Calculated properties

otherwise clean (10-10)-oriented AlN surface, reaction H* + H* → H2(g) (recombinative desorption) at two top atoms that surface each other across a trough (Al-H and N-H), 1.23 nm² simulation cell by RPBE//r2SCAN+rVV10 (remark: r2SCAN+rVV10 missed its lab check on barriers) => activation barrier 1.11 eV, reverse barrier (from the adsorbed products) 0.05 eV, overall barrier (largest rise from any state to a later one, desorption included) 1.11 eV
gas-phase dissociative electron attachment e⁻ + SiF2(OMe) → SiF2 + OCH3⁻ by ωB97M-V//ωB97X-D3(BJ) (remark: not checked against measurements) => thermochemical threshold energy at 0 K 1.15 eV
amorphous SiO2 with 4.1 OH per nm², reaction O-[C4H12NSi]* + Zr(NMe2)4 → O-Zr(NMe2)3* + [C4H12NSi]NMe2 (Zr(NMe2)4 = tetrakis(dimethylamido)zirconium) at a full inhibitor layer of bis(dimethylamino)dimethylsilane (bound by SiMe2(NMe2)2 + H* → SiC4H12N* + C2H7N; 2.1 per nm²), less one molecule per cell,, 1.45 nm² cell, gas at 10 Pa by transition-state theory on HSE06-D3(BJ)//r2SCAN+rVV10 (remark: not checked against measurements; one patch of a glass that a learned potential made; the reference layer relaxed to a lower form; the slab has a lower form; with estimated vibrations) => log10 of the rate constant of the reaction from the adsorbed state in s⁻¹ (250 °C) -5.9
m-HfO₂, complex formed by an interstitial N atom and an interstitial N atom (Nᵢ–Nᵢ), charge -1, spin 1/2, about Ci symmetry, nucleus: O with 3 Hf at 2.06 to 2.11 Å and 1 N at 2.34 Å, 2.34 Å from the atom with the most spin, mean of 2 alike by DD-PBE0 on HSE06 geometries => isotropic ¹⁷O hyperfine coupling a -6.04 MHz, axial ¹⁷O hyperfine coupling b (A∥ = a + 2b) -3.83 MHz, quadrupole coupling eQVzz/h of ¹⁷O 2.25 MHz, net spin on the atom (in its Voronoi cell) 0.025 electrons
Ta(NtBu)(NEt2)3 adsorbed on amorphous Al2O3 with 7.2 OH per nm², coverage 0.45 per nm², reacted: TaC16H41N4 (with H2 from the surface, on O) by RPBE-D3//r2SCAN+rVV10 (remark: not checked against measurements; one small patch, and a learned potential made the glass; the surface is metastable, as it has a lower form; other products may be lower) => reactive adsorption energy from the gas (negative if exothermic) -2.08 eV
β-Si3N4 (space group P63/m), Ge on Si's site, neutral, 1e20 defects/cm³ by r2SCAN + T-matrix and Boltzmann transport (remark: this method missed its lab check; this method makes the pure crystal's conductivity far too high) => mean phonon-defect scattering rate (2 THz) 0.50 ns⁻¹, mean phonon-defect scattering rate (3 THz) 5.6 ns⁻¹, mean phonon-defect scattering rate (4 THz) 18 ns⁻¹, mean phonon-defect scattering rate (6 THz) 150 ns⁻¹, mean phonon-defect scattering rate (8 THz) 100 ns⁻¹, mean phonon-defect scattering rate (12 THz) 91 ns⁻¹
vacancy-compensated Al-doped Pca2₁ HfO₂, Al on 6.25% of cation sites and vacancies on 1.56% of O sites, in-plane cell vectors of the polar phase's (111) plane scaled by -1% biaxial strain, own orientation of lowest energy, one special quasi-random Hf₃₀Al₂O₆₃ cell by PBEsol (remark: not checked against measurements) => shortest edge of the pseudocubic cell 4.989 Å, middle edge of the pseudocubic cell 5.006 Å, longest edge of the pseudocubic cell 5.197 Å
gas-phase dissociation W(NtBu)(NMe2)2⁻ → W(NtBu)(NMe2) + NMe2⁻ by ωB97M-V//ωB97X-D3(BJ) (remark: not checked against measurements; a ground state's spin is unsure) => dissociation energy at 0 K 3.91 eV
Σ5 (430)/(100)[001] asymmetric tilt grain boundary in fluorite NiSi2 by PBEsol + Landauer transport (remark: the same calculation in r2SCAN missed its lab check on pure metals' clean boundaries) => specific resistance 2.70 fΩ m², mean electron reflection probability (incident from the (430) grain) 61.3 %, mean electron reflection probability (incident from the (100) grain) 59.0 %, Landauer conductance per area 0.2227 ×10¹⁵ S/m²
F-terminated Si(100)-(2×1) (one F per dimer atom), etch step (*Si)2(*SiF)Si• + CH2F2(g) → (*Si)2(*SiF)SiF + CH2F(g) (the dangling bond taking F from CH2F2), lateral cell size: 1.18 nm² by HSE06-D3(BJ)//r2SCAN+rVV10 (remark: its electronic state is in doubt; its k-points omit Γ, so the gap may be too wide) => computed gap of the thin slab with its surface states (at the transition state) 0.31 eV
melt-quenched amorphous InGaZnO₄ (quench rate 270 K/ps), O atom (neighbours Zn at 2.06 Å (which has 5 O), In at 2.10 Å (5 O), In at 2.14 Å (6 O), In at 2.30 Å (7 O)), defect-free quenched configuration #4, spectral broadening 1 eV, measured ZnO peak used as the energy calibration standard by r2SCAN with half a core hole (remark: such values missed their lab check; a learned potential made the glass) => onset of the O K-edge absorption (where the cross-section reaches 0.25 Mb) 531.39 eV, centroid of the O K-edge absorption (over 528 to 548 eV) 538.58 eV, peak energy of the O K-edge absorption (1st of 3 peaks) 533.4 eV, peak energy of the O K-edge absorption (2nd of 3 peaks) 536.0 eV, peak energy of the O K-edge absorption (3rd of 3 peaks) 539.6 eV
reaction Mo(CH2CHCH2)Cp(CO)2* → Mo(CH2CHCH)Cp(CO)2* + H* on Mo(110) precovered with 2.9 CH2CHCH2 per nm², periodic surface cell of 1.75 square nanometres by optB88-vdW//rev-vdW-DF2 (remark: the same calculation in rev-vdW-DF2 missed its lab check on clean surfaces' barriers; the layer rearranges into a higher form than its reference, and a lower one may exist; the search may have missed a lower arrangement of the layer; only an estimate, as no saddle converged) => energy of the transition state relative to the gas-phase reactant -2.08 eV, energy of the transition state less that on the clean surface, both relative to the gas 2.02 eV
bare RuAl(110), C atom (in C2H6Al; bonded to 3 H and Al) of reacted AlMe2Cl (split into C2H6Al (on Ru) and Cl (on Al and Ru)), coverage 1.00 per nm² by PBEsol ΔSCF on r2SCAN+rVV10 geometries (remark: not checked against measurements; other products may be lower) => core-level C 1s binding-energy shift (relative to C bonded to 3 H and Al in gaseous AlMe2Cl, after adding the adsorbate-free surface's work function) -1.77 eV
the gas-phase dissociation P(NH2)3 → P(NH2)2 + NH2 by B2GP-PLYP-D3(BJ)//ωB97X-D3(BJ) (remark: not checked against measurements) => bond dissociation energy at 0 K 3.43 eV
the gas-phase reaction CH3CH2CHCH2 → CH2CHCH2 + CH3 by rev-vdW-DF2//PBE0-D3(BJ) => reaction enthalpy at 298 K 301.7 kJ/mol
the gas-phase ion-pair formation e⁻ + AlH(OMe)2 → AlH(OMe)⁺ + OCH3⁻ + e⁻ by B2GP-PLYP-D3(BJ)//ωB97X-D3(BJ) (remark: not checked against measurements) => thermochemical threshold energy at 0 K 10.21 eV
NbAl3 (space group I4/mmm), cleavage on the (001) plane, D022 structure, cut between atomic planes 2.14 Å apart, with Al outermost on one side and Nb and Al on the other by r2SCAN+rVV10 on r2SCAN geometries (remark: not checked against measurements; may depend on the slab's thickness) => relaxed work of separation (both faces together, in the 1×1 cell) 4.90 J/m²
Ta₄N₃ (space group I4/mmm, No. 139), Ta vacancy diffusion, an ordered alloy, self-diffusion, rich limits set by the pure elements or spontaneous vacancies, ignoring other compounds by optB86b-vdW on r2SCAN geometries (remark: the same calculation in r2SCAN missed its lab check; diffusion in real samples may be far faster) => activation energy of diffusion with equilibrium vacancies (Ta-rich) 4.26 eV, activation energy of diffusion with equilibrium vacancies (N-rich) 3.46 eV
ZrO₂ in the monoclinic P21/c phase, Y substituting on 12.5% of cation sites and F on 6.25% of anion sites, σ = 0, single SQS configuration, Zr₂₈Y₄O₆₀F₄ by r2SCAN (remark: not checked against measurements) => mean optical permittivity 4.59
interstitial O₂ in an amorphous In–Ga–Zn oxide with atomic ratio In:Ga:Zn = 2:1:1, charge 0, as a triplet O2 molecule, with O bonded to In at 2.61 Å, and O bonded to Zn at 2.30 Å by r2SCAN (remark: a learned potential made the glass) => O-O bond length 1.218 Å, highest harmonic wavenumber of the defect's atoms, with the host held 1467 cm-1, mean Bader charge of that O -0.10 e
gas-phase dissociation SnH2Me⁺ → SnHMe⁺ (rearranged) + H by ωB97M-V//ωB97X-D3(BJ) (remark: not checked against measurements) => dissociation energy at 0 K 2.07 eV
CH₃C(C)CHC(C)CH₃ on O-precovered Ru(0001) (9.8 O/nm²), periodic surface cell of 1.02 square nanometres by rev-vdW-DF2 (remark: this method missed its lab check on clean surfaces) => formation energy (against CH4(g) and H2(g)) 6.06 eV, change in adsorption energy from the clean surface (positive if weaker) 1.42 eV
free pair of neutral vanadium and germanium atoms, lowest-energy electronic solution found, head-on encounter, energy as ECM by scalar-relativistic Hartree-Fock (remark: not checked against measurements) => distance of closest approach (at 1000 eV) 0.533 Å, distance of closest approach (at 3000 eV) 0.3743 Å
polar orthorhombic (Pca21) Hf0.5Zr0.5O2 with Y on 12.5% of the cation sites and compensating vacancies on 3.12% of the O sites, (111) film at -2% biaxial strain, one quasi-random Hf14Zr14Y4O62 cell, single domain, axis 1 the long one and 3 along the polarization as counted from fluorite by LDA (remark: not checked against measurements) => piezoelectric constant e33 -1.23 C/m², piezoelectric constant e31 0.25 C/m², piezoelectric constant e32 -1.14 C/m², piezoelectric constant e15 0.23 C/m², piezoelectric constant e24 0.84 C/m²